First-principles data

* atomic I adsorbed on Co/Si-terminated CoSi(100) precovered with 13.7 Si per nm², 1.17 nm² cell: optB88-vdW//rev-vdW-DF2 (remark: the same calculation in rev-vdW-DF2 missed its lab check on clean surfaces) adsorption energy, with more negative values meaning stronger binding -2.69 eV, coverage-induced change in adsorption energy from the clean surface (positive if weaker) 0.00 eV
* Ru(CO)4 adsorbed on Ru(0001) precovered with 10.1 O per nm², 1.59 nm² cell: optB88-vdW//rev-vdW-DF2 (remark: the same calculation in rev-vdW-DF2 missed its lab check on clean surfaces; a ligand is bound by another atom than usual) adsorption energy, with more negative values meaning stronger binding -2.60 eV